(111)-oriented Si slab with one Si-H bond per top atom, to which 2.6 HF per nm² is then added, recoil ejection of Si2HF3 from the surface, 15.97 eV center-of-mass recoil of Si₂HF₃ along the outward normal, with its Si atom 2.96 Å below the highest atom and 2 Si-Si bonds to the substrate, cell area 1.15 nm², T = 0 K, one trajectory / r²SCAN molecular dynamics / m(Si₂HF₃) within the atomic spheres at t = 10.3 fs: 0.00 μ_B / m(Si₂HF₃) within the atomic spheres at t = 20.8 fs: 0.00 μ_B / m(Si₂HF₃) within the atomic spheres at t = 31.3 fs: 0.00 μ_B / m(Si₂HF₃) within the atomic spheres at t = 41.8 fs: 0.00 μ_B / m(Si₂HF₃) within the atomic spheres at t = 55.3 fs: 0.40 μ_B / m(Si₂HF₃) within the atomic spheres at t = 67.3 fs: 0.43 μ_B